* Mn₃Sb₄N₄H₁₀O₂S₈ (P1̄): r2SCAN+rVV10 and PBEsol+U highest polar longitudinal frequency 3516 cm-1
* bis(hydrazine)manganese(II) chloride (MnN₄H₈Cl₂) (C2/m): r2SCAN+rVV10 and HSE06 highest polar longitudinal frequency 3471 cm-1
* 2H-NbLiS₂: DFT-r2SCAN highest polar longitudinal frequency 458 cm-1
* ZrP₂O₆F₂ (P3̄m1): r2SCAN and r2SCAN+rVV10 highest polar longitudinal frequency 1291 cm-1
* lithium indium phosphate (Li₃In₂(PO₄)₃) (R3̄): DFT-r2SCAN highest polar longitudinal frequency 1282 cm-1
* orthorhombic copper germanate: r2SCAN+rVV10 and HSE06 highest polar longitudinal frequency 858 cm-1
* magnesium fluoride (MgF₂) (I4₁/amd): DFT-r2SCAN highest polar longitudinal frequency 632 cm-1
* rhodium vanadate (RhVO₄) (Cmcm): DFT-r2SCAN highest polar longitudinal frequency 951 cm-1
* CaS₃O₁₀ (P2₁/c): DFT-r2SCAN highest polar longitudinal frequency 1429 cm-1
* MgZn₂As₂O₈ (P2₁/c): DFT-r2SCAN highest polar longitudinal frequency 932 cm-1
* CuBaAs₂O₇ (P2₁/c): r2SCAN and HSE06 highest polar longitudinal frequency 928 cm-1
* AgMoTeO6 (P-31c): r2SCAN and HSE06 highest polar longitudinal frequency 680 cm-1